PbTiN2 (Ima2) / GGA-PBEsol (remark: doubtful: the k-points may have missed a band edge, or a crossing of bands) / effective mass of electrons 0.45 m_e
1T-TiS2 (P-3m1) / GFN1-xTB (tight binding) (remark: doubtful: it relaxed to a cell whose proportions differ from the given one's by over 8%) / density of states within about 0.4 eV of the Fermi energy 0.584 states/eV per atom
ordered InSe<sub>0.5</sub>S<sub>0.5</sub>, 2D form / DFT-LDA (remark: doubtful) / electron affinity 4.9 eV
HfZrV2Re2 (Pmma), 2 + 2 superlattice / PET-OMAD-S (machine-learned potential) / cell volume per atom 16 A^3/atom